DFT results

Task: estimate the r2SCAN+rVV10 result for the etch step (*O)3Si(OH) + HF(g) + HF(g) → (*O)3SiF + HF(g) + H2O(g) (HF replacing OH, with a second HF as the proton's relay) on a-SiO$_{2}$ slab carrying 1.4 free OH per nm² of surface (at the Si that starts bonded to O at 1.62, O at 1.64, O at 1.64 and O at 1.66 Å, whose 1.62 Å bond breaks, 1.45 nm² cell) (remark: one patch of a glass that a learned potential made; one site of one small amorphous model; other bonds change too; the surface is metastable, as it has a lower form).
Answer: highest occupied eigenvalue of the reacted slab, referenced to the vacuum level, with no gas-phase products present -8.04 eV, lowest unoccupied eigenvalue of the reacted slab, referenced to the vacuum level, with no gas-phase products present -2.21 eV and Δμ per cell along the outward normal (final minus initial surface, any gaseous product removed) -0.01 e Å

Task: estimate the r2SCAN+rVV10 result for initially bare monoclinic HfO2(-111), after replacing 1.5 O per nm² by 2 F each (1.31 nm² cell).
Answer: valence band edge of the slab, referenced to the vacuum level -6.96 eV and E$_{CBM}$ − E$_{vac}$ of the slab -2.47 eV